Calculated properties

(101) surface of α-cristobalite SiO₂ with a single-silanol density of 4.9 nm⁻², O atom (in C4H9Cl2HfO; bonded to C and Hf; accepting an H bond from O) of the adsorbed product of the step O-HfCl3* + tBuOH → O-HfCl2(OtBu)* + HCl (earlier: HfCl4 binds at O-H and loses Cl as HCl), areal coverage of 0.61 per square nanometer by r²SCAN on r²SCAN+rVV10 geometries (remark: the product may have lower forms) => Bader charge of O (ground state) -1.18 e, Bader charge of O (with the core hole, counting its charge) -0.70 e, adsorbate's gain of Bader electrons with the core hole (which overstates the charge transfer) 0.16